Simulation summary

| Formula | Symmetry | Case | Method | Remark | Result |
|---|---|---|---|---|---|
| amorphous In-Ga-Zn-O (In:Ga:Zn = 1:3:2) | - | metal atom (of those within 4 Å) whose 1s level changes most at interstitial H (charge +1) | r2SCAN ΔSCF | not checked against measurements; a learned potential made the glass | 1-standard-deviation spread of the Ga 2p XPS chemical shift over the 8 sites at which that atom is gallium 0.24 eV; 1-standard-deviation spread of the Zn 2p XPS chemical shift over the 10 sites at which that atom is zinc 0.32 eV |
| YAl3 | P6_3/mmc | O_i | PBEsol + defect scattering theory | not checked against measurements | orientationally averaged specific residual resistivity (dilute limit) 37.4 μΩ cm per at.% |
| gas-phase dissociative electron attachment e⁻ + NiPr → iPr⁻ + N | - | parent molecule: isopropylnitrene | r2SCAN-D4//ωB97X-D3(BJ) | not checked against measurements | thermochemical threshold at 0 K 3.43 eV |
| 2H-MoS2 | - | Ni_Mo | r2SCAN+rVV10 with HSE06 band edges | less sure for a partly filled d or f shell; a charge may not be stable; this method missed its lab check | (+1/0) level relative to the valence band maximum 0.06 eV; (+1/0) level's depth below the conduction band minimum 1.42 eV |
| clean tungsten (110) surface | - | MoF6 adsorbed, 1.13 nm² supercell, gas pressure 10 Pa | transition-state theory on rev-vdW-DF2//r2SCAN+rVV10 | this method missed its lab check on desorption | lg θeq for molecular adsorption at 250 °C, with no reactions considered 0.0 |
| TiSi2 | Fddd | C54, lattice parameters b < a < c, under purely uniaxial tensile stress in the [101] direction | GGA-PBEsol | - | true tensile stress σ at ε = 1% 2.12 GPa; true tensile stress σ at ε = 2.5% 5.24 GPa; true tensile stress σ at ε = 5% 10.2 GPa; true tensile stress σ at ε = 7.5% 14.7 GPa; true tensile stress σ at ε = 10% 18.4 GPa; true tensile stress σ at ε = 12.5% 21.1 GPa |
| hydroxylated α-Al2O3(0001) surface with 15.3 bridging OH groups per nm² | - | O atom (in a molecule with no bond to the surface; bonded to C; accepting 3 H bonds from O) of intact adsorbed hexafluoroacetylacetone (enol), surface concentration Γ = 0.73 nm⁻² | r2SCAN+rVV10 | at best metastable, as a reacted form is lower | O-C bond distance 1.24 angstrom; shortest d(H···A) of the accepted O–H···A hydrogen bonds 1.65 angstrom; height relative to the topmost heavy atom of the surface before adsorption 2.7 angstrom |
| amorphous form of InGaZnO4 | - | In atom (with a share of the trapped electrons; neighbours O at 2.18, 2.19, 2.21, 2.24 and 2.40 Å; nearest metal In at 2.81 Å; 5.38 Å from the defect) at interstitial H (charge -1; as a hydroxyl; nearest metals Zn at 2.2 Å, Zn at 2.3 Å, Ga at 2.4 Å, In at 2.7 Å and In at 3.0 Å) | r²SCAN | not checked against measurements; a learned potential made the glass; it may ionize in a larger cell; metals trap two of the electrons, and in HSE06 such forms are almost never as stable as charge +1; includes a lasting rearrangement of the glass; without the cell's charged background, about 0.2 eV higher per unit of positive charge; with the core hole its sign may differ | initial-state indium 1s core-electron binding energy minus its mean value in the film without defects -0.02 eV; initial-state In 1s core-level binding energy shift relative to the same atom in the defect-free structure 0.29 eV |
| [AuCl4]− in water | - | sq. planar, 2S + 1 = 1 | B3LYP-D4/C-PCM with 12 explicit outer waters | - | average first-shell Au–Cl distance 2.333 angstrom; number of hydrogen bonds donated to outer-sphere water molecules 0.00; number of HOH···solute hydrogen bonds from the outer waters 4 |
| β-Si3N4(0001) with 6.0 NH2 and 6.0 NH per nm² | - | etch step (*N)2(*NH)TiF + HF(g) + H2O(g) → (*N)2TiF2···*NH2 + H2O(g) (HF adding across the Ti-N back bond (to *NH), with H2O as the proton's relay; Ti in place of the reacting Si atom), 1.50 nm² cell | HSE06-D3(BJ)//r2SCAN+rVV10 | - | theoretical thin-slab energy gap before the reaction step, taking surface states into account 4.07 eV; slab HOMO energy vs. vacuum before the reaction step -5.10 eV; energy of the lowest unoccupied state of the initial slab, referenced to vacuum -1.03 eV; theoretical post-step slab gap (thin slab, incl. surface states, free of gaseous products) 3.66 eV; top of the slab's occupied states relative to vacuum at the end of the step, with any evolved gas removed -5.25 eV; lowest unoccupied eigenvalue of the reacted slab, referenced to the vacuum level, with no gas-phase products present -1.59 eV |
| amorphous SiO2 film surface with an areal OH density of 4.1/nm² | - | reaction [C2H3O2]* + Ru(acac)3 → acac* + [C2H3O2]Ru(acac)2 (Ru(acac)3 = tris(acetylacetonato)ruthenium) at a full inhibitor layer of acetic acid (bound by AcOH + OH* → C2H3O2* + H2O; 3.4 per nm²), 1.45 nm² of surface per supercell | HSE06-D3(BJ)//r2SCAN+rVV10 | not checked against measurements; from a constrained structure, not a true saddle; one patch of a glass that a learned potential made; the slab has a lower form | TS energy relative to separated reactants 1.31 eV |
| a-In-Zn-O (cation ratio In:Zn = 1:2) | - | O atom (neighbours Zn at 1.97 Å (which has 4 O), Zn at 2.03 Å (5 O), In at 2.18 Å (5 O), In at 2.26 Å (6 O); 2.44 Å from the defect) at interstitial H (charge 0; as H on metal; nearest metals Zn at 1.7 Å, Zn at 1.8 Å, In at 2.3 Å, In at 2.7 Å and Zn at 3.5 Å) | HSE06 on r2SCAN geometries | a learned potential made the glass; this form is never the stable one in HSE06 | integrated s spin density within the atom's PAW sphere 0.004 electrons; p-electron spin moment of the atom within its PAW sphere 0.067 electrons |
| F-covered monoclinic HfO2(-111), 18.3 F atoms/nm² | - | reaction Hf(NH2)4* → Hf vacancy + Hf(NH2)4(g) at a top Hf atom (originally bonded to already come out onto the surface, 6.3 Å from its site, and has 6 F), for a reconstructed variant of the surface, lateral cell area 1.31 nm² | HSE06-D3(BJ)//r2SCAN+rVV10 | not checked against measurements; the surface has many rebuilt forms, and lower ones may exist; the surface is metastable, as it has a lower form | desorption energy (E_des) of the etch product 4.44 eV |
| diamond cubic Si | Fd-3m | Pt on Si's site next to interstitial Na, net spin 0 μB at charge +1 and 1 μB at charge 0 | HISS | the spin is unsure; other motions may carry the capture; the carrier changes its orbital on the way; such barriers missed their lab check, and real ones can be far lower | Marcus barrier for valence-band hole capture by the 0 charge state 0.32 eV |
| interstitial H in amorphous Ga2O3 | - | 180-atom sample no. 7 | r²SCAN | a learned potential made the glass; the activation energy is too high, to judge by measurements | long-range migration enthalpy Em from the ground-state site, q = +1 1.25 eV |
| one Au atom on suspended single-layer 1H-WSe2 with a vacancy cluster of one W plus three nearest-neighbour Se atoms, cut from the top face | - | initial adsorption site, atom arriving from below | r2SCAN+rVV10 | this method missed its lab check | height above the mid-plane of the sheet -1.99 angstrom |
| interstitial H in amorphous In-Ga-Zn oxide (In:Ga:Zn = 1:1:2) | - | charge +1, as a hydroxyl whose O is bonded to Zn at 2.13 Å, In at 2.17 Å, In at 2.39 Å, with the next O 1.58 Å from H | r²SCAN | a learned potential made the glass; this method's wavenumbers just missed their lab check | harmonic ν(O-H) 2694 cm-1; R_O-H 1.019 angstrom; QB(H) 0.62 e |
| amorphous In-Ga-Zn oxide (In:Ga:Zn = 4:2:3) | - | In atom (bonded to 4 O; to 5 O without the defect; 2.43 Å from the defect) at an O vacancy (charge +2; the missing O was bonded to 2 In, 1 Ga and 1 Zn; nearest metals Ga at 2.1 Å, In at 2.4 Å, In at 2.5 Å, Zn at 2.7 Å and In at 3.0 Å) | HSE06 on r2SCAN geometries | such values missed their lab check, which had only other elements; a learned potential made the glass | C_Q (e²qQ/h) of ¹¹⁵In -184 MHz |
| Cu at the Σ5 symmetric tilt grain boundary on the (310) plane with [001] tilt axis in fcc Rh | - | substitutional at a Rh site 1.8 Å from the GB plane, one solute per 0.91 nm² | r²SCAN | this method missed its lab check | segregation energy relative to a substitutional site in bulk Rh (negative = favorable segregation) -0.17 eV |
| gas-phase dissociative ionization e⁻ + GeCl3(OEt) → GeCl2(OEt) + Cl⁺ + 2 e⁻ | - | - | r2SCAN-D4//ωB97X-D3(BJ) | not checked against measurements | thermochemical threshold at 0 K 16.81 eV |
| gas-phase reaction TeH(NHMe) → TeH + NHMe | - | - | a collision-limit estimate on PBE0-D3(BJ) | not checked against measurements; spin-orbit coupling is treated only roughly | log10 of an upper bound on the high-pressure rate constant in s⁻¹ at 200 °C -2.5; log10 of an upper bound on the high-pressure rate constant in s⁻¹ at 300 °C 1.0; log10 of an upper bound on the high-pressure rate constant in s⁻¹ at 400 °C 3.4 |
| bond-breaking step NH3* → NH2* + hydrogen adatom on molybdenum (110) with a preadsorbed CO density of 12.5 nm⁻² | - | slab area 1.12 × 10⁻¹⁴ cm² per cell | RPBE//rev-vdW-DF2 | any barrier to entering the layer is left out | transition-state energy referenced to the vapour-phase reactant 1.52 eV |
| GeSi3 | P-4m2 | Ir_Ge, ordered phase of the alloy, optimal growth conditions for incorporation, chemical potentials of -1.78 eV (Ir) and 0 eV (Ge) relative to their elemental references | r2SCAN with HSE06 band edges | the defect may not keep this charge in a larger cell; not checked against measurements | formation energy at the VBM for charge state -2 4.45 eV |
| (CH3)2NNH2* → CH3N(CH2)NH2* + H* on Ir(111) | - | - | r2SCAN+rVV10//rev-vdW-DF2 | not checked against measurements | ΔrE for separately adsorbed species -0.52 eV |
| a-In-Zn-O (cation ratio In:Zn = 1:3) | - | O atom (bonded to 1 In and 3 Zn; 2.96 Å from the defect) at an O vacancy holding one H (charge -1; as H on metal; the missing O was bonded to 1 In and 3 Zn; nearest metals Zn at 1.5 Å, Zn at 2.0 Å, Zn at 2.1 Å, In at 2.1 Å and In at 3.5 Å) | r²SCAN | such values missed their lab check; a learned potential made the glass; it may ionize in a larger cell; metals trap two of the electrons, and in HSE06 such forms are almost never as stable as charge +1 | ¹⁷O quadrupolar coupling constant C_Q -2.70 MHz; η (EFG) 0.11 |
| Al adatom overlayer on Ni(111) | - | slab area 0.85 × 10⁻¹⁴ cm² per cell | optB88-vdW//rev-vdW-DF2 | not checked against measurements; lies above a mixture of thinner and denser layers in rev-vdW-DF2 | integral formation energy per adsorbate at 4.7 nm⁻², Al(s) reference -0.83 eV; integral formation energy per adsorbate at 7.1 nm⁻², Al(s) reference -0.87 eV |
| bare MgO(100) | - | Hf atom (bonded to 4 N, and to O of the surface) of intact adsorbed Hf(NMe2)4, coverage 0.71 per nm² | r2SCAN ΔSCF on r2SCAN+rVV10 geometries | not checked against measurements; less sure for a transition metal in a compound | Hf 4f7/2 binding energy shift relative to Hf bonded to 4 N in gas-phase Hf(NMe2)4 -0.13 eV; initial-state part of the Hf 4f7/2 shift (relative to Hf bonded to 4 N in gaseous Hf(NMe2)4) 0.71 eV; final-state (screening) part of the Hf 4f7/2 shift (relative to Hf bonded to 4 N in gaseous Hf(NMe2)4) -0.84 eV |
| bare TiN(100) | - | reaction Ru(EtCp)(dmpd) → Ru(EtCp)* + dmpd* (Ru(EtCp)(dmpd) = (2,4-dimethylpentadienyl)(ethylcyclopentadienyl)ruthenium) at a full inhibitor layer of ethanol (bound by EtOH → C2H5O* + ½ H2; 6.7 per nm²), 1.78 nm² cell, gas at 10 Pa | transition-state theory on rev-vdW-DF2//r2SCAN+rVV10 | not checked against measurements; a surface atom is drawn up, over an unknown barrier; from a constrained structure, not a true saddle; with estimated vibrations | log10 k_fwd (k_fwd in s⁻¹, adsorbed reactant) at 250 °C -59.0 |
| a-Ga-Zn-O (cation ratio Ga:Zn = 1:2) | - | O atom (bonded to 1 Ga and 3 Zn; 2.96 Å from the defect) at interstitial H (charge -1; as H on metal; nearest metals Zn at 1.7 Å, Zn at 1.7 Å, Zn at 2.8 Å, Ga at 2.8 Å and Zn at 3.1 Å) | r²SCAN | such values missed their lab check; a learned potential made the glass; usually not the lowest form at this charge | ¹⁷O quadrupolar coupling constant C_Q -2.10 MHz; η (EFG) 0.85 |
| Cu2O(100) slab with 5.6 bridge-bonded OH per nm² (native Cu oxide model) | - | reaction [C4H9O3P]H* + MoCl5 → [C4H9O3P]MoCl4* + HCl at a full inhibitor layer of butylphosphonic acid (bound by BuPO3H2 + OH* → PC4H10O3* + H2O; 5.6 per nm²), less one molecule per cell,, 1.43 nm² of surface per supercell | r2SCAN+rVV10 | not checked against measurements; from a constrained structure, not a true saddle; the reference layer relaxed to a lower form; the true top may be higher | TS energy relative to separated reactants 0.60 eV |
| individual S atom on a suspended single-layer h-BN membrane with an isolated nitrogen monovacancy | - | the relaxed defect's two sides differ, and one is called the upper | HSE06-D3(BJ) on r2SCAN+rVV10 geometries | r2SCAN+rVV10 missed the one such barrier measured; partly strain, at r2SCAN+rVV10's lattice constant | ETS for permeation (relative to the free atom) -4.36 eV; energy relative to an adatom on the pristine sheet (at the transition state for passing through) -3.58 eV |
| Ca-Zr co-doped wurtzite AlN with 8.33% Ca and 8.33% Zr on the cation sites | - | (0001) film, equibiaxial strain +1%, one SQS realization, cell contents Al40Ca4Zr4N48 | r2SCAN+rVV10 | not checked against measurements | static dielectric constant perpendicular to c at fixed strain 9.17; c-axis static dielectric constant, strain-clamped 11.61 |